When an H atom (of a hydroxyl; nearest O at 0.979 and 1.97 Å; its O has In at 2.13 Å (which has 5 O), In at 2.19 Å (6 O)) at interstitial H (charge +1; as a hydroxyl; nearest metals Zn at 2.3 Å, In at 2.5 Å, In at 2.6 Å, Ga at 2.8 Å and Zn at 3.0 Å) in glassy InGaZnO4 is calculated with r2SCAN (remark: such values missed their lab check, which had only other elements; a learned potential made the glass), the quadrupole coupling C_Q of ²H is 0.252 MHz and the field-gradient asymmetry η is 0.09.

When an H atom (of a hydroxyl; nearest O at 0.973 and 1.97 Å; its O has Ga at 1.92 Å (which has 5 O), Ga at 2.04 Å (5 O)) at interstitial H (charge +1; as a hydroxyl; nearest metals Ga at 2.4 Å, Ga at 2.4 Å, Ga at 2.7 Å, Ga at 2.8 Å and Ga at 3.0 Å) in amorphous In-Ga oxide (In:Ga = 1:2) is calculated with r2SCAN (remark: such values missed their lab check, which had only other elements; a learned potential made the glass; includes a lasting rearrangement of the glass), the quadrupole coupling C_Q of ²H is 0.268 MHz and the field-gradient asymmetry η is 0.05.

We ran HSE06 on r2SCAN geometries on an H atom (neighbours In at 1.75 Å (which has 3 O); nearest O at 2.75 and 2.99 Å) at interstitial H (charge -1; as H on metal; nearest metals In at 1.7 Å, In at 3.1 Å, In at 3.2 Å, Ga at 3.4 Å and Ga at 3.5 Å) in non-crystalline In–Ga–Zn oxide with [In]:[Ga]:[Zn] = 2:2:1 (remark: such values missed their lab check, which had only other elements; a learned potential made the glass; usually not the lowest form at this charge; includes a lasting rearrangement of the glass) and found that its quadrupole coupling C_Q of ²H is 0.056 MHz and its field-gradient asymmetry η is 0.08.

When an H atom (of a hydroxyl; nearest O at 0.998 and 1.73 Å; its O has Ga at 2.15 Å (which has 6 O), In at 2.26 Å (5 O), In at 2.40 Å (5 O)) at interstitial H (charge -1; as a hydroxyl; nearest metals Ga at 2.4 Å, Zn at 2.6 Å, In at 2.7 Å, Ga at 2.8 Å and In at 2.9 Å) in amorphous In-Ga-Zn oxide (In:Ga:Zn = 3:2:1) is calculated with r2SCAN (remark: such values missed their lab check, which had only other elements; a learned potential made the glass; it may ionize in a larger cell; metals trap two of the electrons, and in HSE06 such forms are almost never as stable as charge +1), the quadrupole coupling C_Q of ²H is 0.200 MHz and the field-gradient asymmetry η is 0.01.

When an H atom (neighbours Zn at 1.78 Å (which has 4 O), In at 1.93 Å (5 O), Zn at 2.01 Å (4 O); nearest O at 2.31 and 2.56 Å) at interstitial H (charge -1; as H on metal; nearest metals Zn at 1.8 Å, In at 1.9 Å, Zn at 2.0 Å, Zn at 3.0 Å and In at 3.1 Å) in a-In-Zn-O (cation ratio In:Zn = 1:1) is calculated with r2SCAN (remark: such values missed their lab check, which had only other elements; a learned potential made the glass; it may ionize in a larger cell; usually not the lowest form at this charge), the quadrupole coupling C_Q of ²H is 0.051 MHz and the field-gradient asymmetry η is 0.31.

When an H atom (neighbours In at 1.75 Å (which has 4 O); nearest O at 2.49 and 2.77 Å) at an O vacancy holding one H (charge -1; as H on metal; the missing O was bonded to 3 In; nearest metals Ga at 1.6 Å, In at 2.1 Å, In at 2.1 Å, In at 2.2 Å and In at 3.9 Å) in non-crystalline In–Ga–Zn oxide with [In]:[Ga]:[Zn] = 10:1:1 is calculated with r2SCAN (remark: such values missed their lab check, which had only other elements; a learned potential made the glass; it may ionize in a larger cell; metals trap two of the electrons, and in HSE06 such forms are almost never as stable as charge +1), the quadrupole coupling C_Q of ²H is 0.056 MHz and the field-gradient asymmetry η is 0.07.

When an H atom (neighbours In at 1.75 Å (which has 4 O), Ga at 1.83 Å (4 O); nearest O at 2.38 and 2.44 Å) at an O vacancy holding two H (charge 0; as two H on metals; the missing O was bonded to 1 In and 3 Zn; nearest metals Zn at 1.9 Å, Zn at 2.1 Å, In at 2.1 Å, Zn at 2.8 Å and Zn at 3.3 Å) in non-crystalline In–Ga–Zn oxide with [In]:[Ga]:[Zn] = 3:1:1 is calculated with HSE06 on r2SCAN geometries (remark: such values missed their lab check, which had only other elements; a learned potential made the glass), the quadrupole coupling C_Q of ²H is 0.078 MHz and the field-gradient asymmetry η is 0.17.

When an H atom (neighbours In at 1.75 Å (which has 5 O); nearest O at 2.58 and 2.66 Å) at interstitial H (charge -1; as H on metal; nearest metals In at 1.8 Å, Ga at 2.6 Å, Zn at 2.7 Å, Zn at 2.7 Å and In at 2.7 Å) in non-crystalline In–Ga–Zn oxide with [In]:[Ga]:[Zn] = 2:1:1 is calculated with r2SCAN (remark: such values missed their lab check, which had only other elements; a learned potential made the glass; usually not the lowest form at this charge; includes a lasting rearrangement of the glass), the quadrupole coupling C_Q of ²H is 0.055 MHz and the field-gradient asymmetry η is 0.09.

When an H atom (neighbours Ga at 1.57 Å (which has 3 O), Zn at 1.82 Å (4 O); nearest O at 2.43 and 2.71 Å) at an O vacancy holding two H (charge +2; as one H on metal and a hydroxyl; the missing O was bonded to 2 Ga and 1 Zn; nearest metals Ga at 1.7 Å, Zn at 1.9 Å, Ga at 2.5 Å, Ga at 3.1 Å and In at 3.5 Å) in non-crystalline In–Ga–Zn oxide with [In]:[Ga]:[Zn] = 1:3:2 is calculated with HSE06 on r2SCAN geometries (remark: such values missed their lab check, which had only other elements; a learned potential made the glass), the quadrupole coupling C_Q of ²H is 0.106 MHz and the field-gradient asymmetry η is 0.05.

When an H atom (neighbours Ga at 1.61 Å (which has 3 O), Zn at 1.72 Å (3 O); nearest O at 2.68 and 2.80 Å) at an O vacancy holding two H (charge 0; as two H on metals; the missing O was bonded to 1 In, 1 Ga and 1 Zn; nearest metals Zn at 1.9 Å, Ga at 1.9 Å, In at 2.3 Å, Zn at 3.4 Å and Zn at 3.5 Å) in amorphous In-Ga-Zn oxide (In:Ga:Zn = 5:1:6) is calculated with HSE06 on r2SCAN geometries (remark: such values missed their lab check, which had only other elements; a learned potential made the glass), the quadrupole coupling C_Q of ²H is 0.086 MHz and the field-gradient asymmetry η is 0.19.

We ran LAK on r2SCAN geometries on an H atom (neighbours In at 1.80 Å (which has 5 O); nearest O at 2.54 and 2.76 Å) at interstitial H (charge -1; as H on metal; nearest metals In at 1.8 Å, Zn at 2.3 Å, In at 2.8 Å, Zn at 3.0 Å and Zn at 3.1 Å) in amorphous In-Ga-Zn oxide (In:Ga:Zn = 4:2:3) (remark: such values missed their lab check, which had only other elements; a learned potential made the glass; usually not the lowest form at this charge) and found that its quadrupole coupling C_Q of ²H is 0.048 MHz and its field-gradient asymmetry η is 0.05.

When an H atom (neighbours Ga at 1.64 Å (which has 4 O), Ga at 1.65 Å (4 O); nearest O at 2.19 and 2.21 Å) at interstitial H (charge -1; as H on metal; nearest metals Ga at 1.6 Å, Ga at 1.7 Å, Ga at 2.5 Å, Ga at 2.6 Å and Ga at 3.2 Å) in glassy Ga2O3 is calculated with HSE06 on r2SCAN geometries (remark: such values missed their lab check, which had only other elements; a learned potential made the glass; usually not the lowest form at this charge), the quadrupole coupling C_Q of ²H is 0.109 MHz and the field-gradient asymmetry η is 0.06.

When an H atom (neighbours In at 1.83 Å (which has 5 O), In at 1.98 Å (4 O); nearest O at 2.32 and 2.54 Å) at an O vacancy holding two H (charge 0; as two H on metals; the missing O was bonded to 3 In; nearest metals In at 1.9 Å, In at 2.1 Å, In at 2.1 Å, In at 3.7 Å and In at 3.7 Å) in a-In-Ga-O (cation ratio In:Ga = 3:1) is calculated with r2SCAN (remark: such values missed their lab check, which had only other elements; a learned potential made the glass), the quadrupole coupling C_Q of ²H is 0.042 MHz and the field-gradient asymmetry η is 0.51.

When an H atom (of a hydroxyl; nearest O at 0.974 and 2.14 Å; its O has Ga at 1.96 Å (which has 5 O), Ga at 2.02 Å (5 O), Ga at 2.30 Å (5 O)) at interstitial H (charge -1; as a hydroxyl; nearest metals Ga at 2.5 Å, Ga at 2.6 Å, Ga at 2.6 Å, Ga at 2.7 Å and Ga at 2.8 Å) in a-Ga-Zn-O (cation ratio Ga:Zn = 5:1) is calculated with HSE06 on r2SCAN geometries (remark: such values missed their lab check, which had only other elements; a learned potential made the glass; metals trap two of the electrons, and in HSE06 such forms are almost never as stable as charge +1), the quadrupole coupling C_Q of ²H is 0.268 MHz and the field-gradient asymmetry η is 0.02.

We ran HSE06 on r2SCAN geometries on an H atom (neighbours Zn at 1.69 Å (which has 3 O), Zn at 1.70 Å (3 O); nearest O at 2.54 and 2.56 Å) at interstitial H (charge -1; as H on metal; nearest metals Zn at 1.7 Å, Zn at 1.7 Å, Ga at 2.6 Å, Zn at 2.7 Å and Ga at 3.0 Å) in amorphous In-Ga-Zn oxide (In:Ga:Zn = 1:3:6) (remark: such values missed their lab check, which had only other elements; a learned potential made the glass; usually not the lowest form at this charge) and found that its quadrupole coupling C_Q of ²H is 0.054 MHz and its field-gradient asymmetry η is 0.51.

When an H atom (neighbours In at 1.92 Å (which has 6 O), In at 1.93 Å (5 O); nearest O at 2.41 and 2.60 Å) at an O vacancy holding one H (charge -1; as H on metal; the missing O was bonded to 3 In; nearest metals In at 1.8 Å, In at 1.9 Å, In at 2.2 Å, In at 3.5 Å and In at 3.5 Å) in glassy In2O3 is calculated with LAK on r2SCAN geometries (remark: such values missed their lab check, which had only other elements; a learned potential made the glass; it may ionize in a larger cell; metals trap two of the electrons, and in HSE06 such forms are almost never as stable as charge +1), the quadrupole coupling C_Q of ²H is 0.045 MHz and the field-gradient asymmetry η is 0.43.